DFT results

When MnAu$_3$(BrO$_3$)$_6$ (P$\bar{1}$) is calculated with r²SCAN (remark: the magnetic order is undecided), the largest atomic magnetic moment is 3.32 μB, the J$_s$ is 0.10 T and the energy gain of the FM state over the most stable alternative spin configuration is 0.0 meV per magnetic atom.
We ran r²SCAN on Cs$_2$AlHF$_4$ (Pnma) and found that its B$_0$ is 31 GPa.
We ran r²SCAN on the Pb$_2$P$_3$O$_{10}$ (11$\bar{1}$) surface (Cm) and found that its γ$_{surf}$ is 0.5 J/m2.
We ran r²SCAN on cinnabar-type HgSe (P3$_2$21) and found that its crystallographic density D$_x$ is 8.34 g/cc, its decomposition energy ΔE$_d$ (compound minus competing phases) is -155 meV atom⁻¹ and its E$_{coh}$ per atom is 1.76 eV per atom. In the lab, HgSe (F-43m) shows a cohesive energy of 344 kJ/mol (heats of formation). In the lab, HgSe (zincblende, F-43m) shows a density of 8.27 g/cm³.
When Zn$_7$Be$_8$PdS$_{16}$ (P1) is calculated with r²SCAN, the volume per atom is 17 Å3/atom.
When Ru2Rh (Cmcm) is calculated with RPBE, the RPBE ΔE$_{ads}$(*H) is -0.443 eV.
When NdCu3Ga4O12 (neodymium copper gallium oxide) (No. 204) is calculated with r²SCAN+U, the G is 116 GPa and the elastic modulus is 295 GPa.
We ran r²SCAN on the (111) surface of A15 Ta3Au (Pm-3n) and found that its γ$_{surf}$ is 2.4 J/m2.
We ran r²SCAN on the CuAu-type LiBi (100) surface and found that its work function Φ is 3.9 eV.
When HgCd$_4$S$_5$ (I$\bar{4}$) is calculated with HSE06, the theoretical band gap E$_g$ is 1.8 eV.
We ran r²SCAN on ZrGeO$_4$ (I4$_1$/a) and found that its crystallographic density D$_x$ is 6.00 g/cc, its decomposition energy ΔE$_d$ (compound minus competing phases) is -12 meV atom⁻¹ and its E$_{coh}$ per atom is 6.26 eV per atom.
We ran HSE06 on Zn$_2$InPN$_4$ (Pmn2$_1$) and found that its theoretical E$_g$^dir is 2.83 eV and its theoretical fundamental gap including spin–orbit effects is 2.82 eV.
We ran r²SCAN+rVV10 on Tm6Cu2Al (Immm) and found that its Wulff shape elongation is 1.02, its ECS flatness is 1.01, its Wulff area fraction of the main facet family is 17 %, its area-averaged γ of the equilibrium crystal shape (ECS) is 1.45 J/m2, its formation energy of a 5 nm nanoparticle is 0.008 eV per atom and its ECS sphericity is 0.98.
We ran a hydrogen-like model (on r²SCAN's band mass) on Na on Cd's site in CuCd2GaTe4 (I-4) (remark: a hydrogen-like estimate) and found that its dopant acceptor level above the VBM is 0.04 eV and its distance of the deepest charge transition level from the closer band edge is 0.04 eV.
We ran r²SCAN on BaCaTi2O6 (Amm2) and found that its volume per atom is 13 Å3/atom.
We ran r²SCAN on ErRhGa (Pnma) (remark: 4f moments left out) and found that its magnetization M is 0.0 μB per atom.